Simulation summary

When a sheet of WMoS<sub>2</sub>Se<sub>2</sub> (Cm) (1 ML) is calculated with PBE+D3(BJ), the ionization potential is 5.43 eV. When a sheet of HfSn<sub>3</sub>Se<sub>8</sub> (P2/m) (2 layers thick) is calculated with PBE+D3(BJ), the ionization potential is 5.77 eV. When the CsKS (110) surface (F-43m) (slab thickness = 5.5 Å) is calculated with HSE06@PBE, the ionization potential is 3.75 eV. When the (110) surface of Sr2SeS (P4/mmm) (15.5 Å film) is calculated with PBE+D3(BJ), the ionization potential is 4.55 eV. We ran r2SCAN meta-GGA on the InAl<sub>2</sub>P<sub>2</sub>As (11-20) surface (P3m1) (slab thickness = 8.0 Å) and found that its ionization potential is 5.75 eV. When the t-HfO<sub>2</sub> (100) surface (slab thickness = 5.3 Å) is calculated with DFT-LDA, the ionization potential is 4.94 eV. We ran DFT (PBE) on the (11-20) surface of MgZnSSe (P3m1) (8.1 Å film) and found that its ionization potential is 6.17 eV. When the 4H-Ge (10-10) surface (13.9 Å thick hydrogen-passivated film) is calculated with HSE06 hybrid DFT, the ionization potential is 4.58 eV. We ran DFT (PBE) on the Ge<sub>2</sub>TeSe (11-20) surface (R3m) (slab thickness = 8.1 Å) and found that its ionization potential is 4.81 eV. We ran r2SCAN meta-GGA on a sheet of Mo<sub>3</sub>S<sub>4</sub>Se<sub>2</sub> (Cm) (2 layers thick) (remark: doubtful) and found that its ionization potential is 4.93 eV. When the wurtzite CdTe (10-10) surface (slab thickness = 11.8 Å) is calculated with DFT-LDA, the ionization potential is 5.39 eV. Measurements on CdTe (F-43m) find an ionisation energy of 5.8 eV. We ran DFT (PBEsol) on the rock-salt BaTe (110) surface (slab thickness = 9.8 Å) and found that its ionization potential is 4.05 eV. When BaTe (cubic, Fm-3m) is measured, the ionisation energy is 4.8 eV (298 K, photoelectric threshold). When the (11-20) surface of Si2GeSn (R3m) (10.3 Å film, hydrogen-capped) is calculated with MS2, the ionization potential is 4.79 eV. When a sheet of WSeTe (P6<sub>3</sub>mc) (1 ML) is calculated with r2SCAN meta-GGA (remark: doubtful), the ionization potential is 5.50 eV. When the (110) surface of SiO2 (I-4) (12.5 Å film) is calculated with DFT (PBE), the ionization potential is 8.09 eV. In the lab, SiO2 (amorphous) shows an ionisation energy of 9.4 eV. We ran r2SCAN meta-GGA on the (001) surface of MgO (Pm-3n) (6.6 Å film) and found that its ionization potential is 4.30 eV. Measurements on MgO (Fm-3m) find an ionisation energy of 6.7 eV (MIES). We ran DFT (PBEsol) on the BeZnO<sub>2</sub> (110) surface (I-42d) (slab thickness = 7.6 Å) and found that its ionization potential is 6.33 eV. We ran RPBE on the rock-salt SrTe (110) surface (Fm-3m) (slab thickness = 4.8 Å) and found that its ionization potential is 4.58 eV. When the CuGaSSe (010) surface (Cc) (slab thickness = 3.9 Å) is calculated with DFT (PBE), the ionization potential is 5.65 eV. When a (111) film of CaCl<sub>2</sub> (~8 Å thick) is calculated with r2SCAN meta-GGA, the ionization potential is 7.68 eV. When a sheet of InGaSeTe is calculated with PBE0@PBE (remark: doubtful), the ionization potential is 5.80 eV. We ran DFT (PBEsol) on a sheet of SbAsO<sub>4</sub> and found that its ionization potential is 6.73 eV. When the (001) surface of rutile MgF2 (P42/mnm) (7.6 Å film) is calculated with r2SCAN meta-GGA, the ionization potential is 8.21 eV. When the Ag<sub>2</sub>O<sub>3</sub> (010) surface (Fdd2) (slab thickness = 9.7 Å) is calculated with DFT (PBE), the ionization potential is 6.60 eV. When the In<sub>3</sub>As<sub>2</sub>Sb (100) surface (I-4m2) (slab thickness = 6.6 Å) is calculated with SCAN, the ionization potential is 4.82 eV. When a sheet of HfPtS<sub>4</sub> (P2/m) (2 layers thick) is calculated with HSE06@PBE (remark: doubtful: the cells may differ in a second way, such as a distortion that only some of them made, so their differences needn't come from the stated change), the ionization potential is 6.61 eV. When the (10-10) surface of wurtzite AlSb (P63mc) (3.8 Å film) is calculated with AM05, the ionization potential is 5.04 eV. Measurements on AlSb (F-43m) find an ionisation energy of 5.2 eV. We ran PBEsol+D3 on a sheet of Janus SnSSe (P3m1) (2 layers thick) (remark: doubtful) and found that its ionization potential is 5.86 eV. When the (001) surface of BaCO3 (Pnma) (4.4 Å film) is calculated with PBE+D3, the ionization potential is 4.45 eV. When the (11-20) surface of InAl3N4 (P3m1) (8.0 Å film) is calculated with DFT (PBEsol), the ionization potential is 5.39 eV. When a (11-20) film of ScAlN<sub>2</sub> (~9 Å slab cut parallel to {110} of the cubic parent structure, with In occupying the outermost Al sites) is calculated with DFT (PBEsol), the ionization potential is 3.82 eV. When the (11-20) surface of wurtzite GaSb (P63mc) (4.4 Å film) is calculated with revPBE, the ionization potential is 5.01 eV. When GaSb (F-43m) is measured, the ionisation energy is 4.91 eV.